{"formula": "α-cristobalite SiO2(101) with 4.9 Si-CH3 per nm²", "case": "etch step (*O)3Si(CH3) + H2O(g) → (*O)3Si(OH) + CH4(g) (H2O replacing CH3), 1.63 nm² slab model", "xc": "RPBE//r2SCAN+rVV10", "remark": "not checked against measurements", "adsorption energy before reaction (negative if bound) [eV]": 0.11, "reaction energy (from the separated reactants to the separated products) [eV]": -1.14, "reaction energy (from the separated reactants to the adsorbed products, before desorption) [eV]": -1.09, "desorption energy of the gaseous product [eV]": -0.05}
{"formula": "H-covered Si(110)", "case": "reaction SnCl4(g) + H* → SnCl3* + HCl(g) (exchange with a surface group; the two bonds swap partners) at a surface Si atom, lateral cell area of 1.25 nm²", "xc": "HSE06-D3(BJ)//r2SCAN+rVV10", "remark": "not checked against measurements", "adsorption energy before reaction (negative if bound) [eV]": -0.48, "reaction energy (from the separated reactants to the separated products) [eV]": -0.33, "reaction energy (from the separated reactants to the adsorbed products, before desorption) [eV]": -0.61, "desorption energy of the gaseous product [eV]": 0.28}